Formula & Space group & System & Theory & Remark & Result \\
\hline
Ca2PdH4 (100) & I4/mmm & 8.8 Å film & rev-vdW-DF2 & doubtful: it includes the strain energy of another functional's geometry & surface energy 1.09 J/m^2 \\
PtCoRh3Ni3 & Pmm2 & - & DFT (r2SCAN) & - & lattice parameter a 2.640 Å; b-axis lattice constant 3.651 Å; cell length c 10.52 Å; crystal density 12.10 g/cc; average nearest-neighbor distance 2.547 Å; average nearest-neighbor distance around Co (CN = 12) 2.638 Å \\
Al4NP3 & R3m & Si atom occupying a P lattice site (site 3 of 3), 1 in 12 & r2SCAN+rVV10 & doubtful: the moment doesn't fit the electron count, so bands are partly filled on this k-mesh & net magnetic moment of the simulation cell (spin only) 0.556 μ_B; maximum atom-resolved spin moment 0.152 μ_B \\
ordered ZrI0.5Br2.5 & Amm2 & S atom occupying an I lattice site, 1 in 4 & rVV10 & - & energy of substitution -0.52 eV \\
TaSn2Se6 & - & neutral Se on the Sn site in a sheet, 27-atom cell & DFT (PBEsol) & - & N(E) within ~0.4 eV of E_F 0.295 states/eV per atom \\
Cs2TeCl4Br2 (100) & I4/mmm & 7.5 Å film & HSEsol & - & calculated minimum vertical band gap 3.551 eV \\
Ga5AlSn & P4/mmm & Cd atom occupying a Sn lattice site, 1 in 4 & DFT (r2SCAN) & - & N(E) within ~0.4 eV of E_F 0.356 states/eV per atom \\
Pb4F7I & Cmcm & neutral I on the Pb site (8-fold site), 24-atom cell, from the pure elements & DFT (r2SCAN) & doubtful: the cell's symmetry or starting geometry may have kept it from a lower structure & formation energy E_f 6.27 eV \\
LaRh2Zn5 & Immm & - & r2SCAN+D3(BJ) & - & average volume per atom 17.0 Å3/atom \\
MgLaNO (100) & Pca21 & 5.7 Å film & DFT (r2SCAN) & - & surface energy 0.77 J/m^2 \\
RuRh4Al5 & P4/mmm & Ag atom occupying a Ru lattice site, 1 in 4 & optB86b-vdW & doubtful: it includes the strain energy of another functional's geometry & energy of substitution 1.38 eV \\
SnAs & - & (10-10) film, about 10 Å thick & TASK & - & calculated band gap 0.00 eV \\
TaCo4Ag & F-43m & - & optB86b-vdW & - & N(E) within ~0.4 eV of E_F 1.339 states/eV per atom; near-E_F spin polarization -47.38 %; maximum atom-resolved spin moment 0.891 μ_B \\
Nb2MoVS8 & Pmm2 & - & rVV10 & - & bulk elastic modulus 52 GPa \\
ScMnFeB2 & I-4m2 & Cl atom occupying a B lattice site, 10% Cl & DFT (PBEsol) & - & lattice parameter a 3.418 Å; cell length c 9.062 Å; mean separation between the doped site and its nearest neighbour (NN) 2.209 Å; change in average atomic volume 3.761 % \\
KGeF3 & - & (100) film, about 14 Å thick (on the ordered crystal's own axes) & HISS & - & electron affinity χ 1.29 eV \\
In6NPAs4 & C2 & Cd atom occupying an In lattice site (site 3 of 3), 1 in 24 & DFT (PBEsol) & - & energy of substitution 0.81 eV \\
Ta2MoCo9 & P-3m1 & - & MACE-MPA-0 (machine-learned potential) & - & C44 105.9 GPa; Voigt-Reuss-Hill Poisson ratio ν_VRH 0.280; polycrystalline longitudinal sound velocity 5.826 km s⁻¹; polycrystalline shear wave velocity 3.223 km s⁻¹; Debye temperature (elastic) 467.1 K \\
calcium metavanadate & C2/m & Ge atom occupying an O lattice site (site 3 of 3), 1 in 18 & hybrid DFT (HSE06) & doubtful & calculated largest energy gap near the Fermi level 2.643 eV \\
Hf2TiGa2 & P4/mbm & Pb atom occupying a Ga lattice site, 1 in 12 & SevenNet-l3i5 (machine-learned potential) & - & energy of substitution 1.51 eV \\
LaCu10In & Pmmm & neutral Cu vacancy (site 3 of 5), 24-atom cell & DFT (r2SCAN) & - & N(E) within ~0.4 eV of E_F 0.392 states/eV per atom \\
Ta3NbMoS10 & R3m & - & r2SCAN+D3(BJ) & - & N(E) within ~0.4 eV of E_F 0.516 states/eV per atom \\
Ga7PAs4Sb2 & Imm2 & Ge atom occupying an As lattice site (site 4 of 4), 1 in 8 & DFT (r2SCAN) & - & lattice parameter a 4.082 Å; b-axis lattice constant 4.078 Å; cell length c 40.47 Å; average distance from the impurity site to the 4 nearest atoms 2.430 Å; change in average atomic volume 0.143 % \\
Cu3Sc2InO6 & C2/m & - & hybrid DFT (HSE06) & - & formation energy per atom -2.09 eV atom⁻¹ \\